Calculated properties

compound & case & theory & remark & result \\
\hline
amorphous indium gallium zinc oxide with an atomic ratio of In:Ga:Zn = 2:3:1 & O atom (bonded to 3 Ga; 2.68 Å from the defect) at interstitial H (charge +1; as a hydroxyl; nearest metals Ga at 2.6 Å, Zn at 2.6 Å, Ga at 2.6 Å, Ga at 2.9 Å and Ga at 3.3 Å) & HSE06 on r²SCAN geometries & such values missed their lab check; a learned potential made the glass & quadrupole coupling C_Q of ¹⁷O 5.83 MHz \\
free-standing (100)-cut slab of Pbca TiO₂ (brookite) containing 6 layers of metal atoms & indexed on a 9.2 × 5.4 × 5.1 Å cell, with 1 H2O taken up on each face per 28 Å² cell & r²SCAN+rVV10 & not checked against measurements & change from the bulk in the spacing between cation layers 1 and 2 (counted from the surface, mean of both faces) -2.3 %; change from the bulk in the spacing between cation layers 2 and 3 (counted from the surface, mean of both faces) 0.0 %; change from the bulk in the spacing between cation layers 3 and 4 (counted from the surface, mean of both faces) -0.8 % \\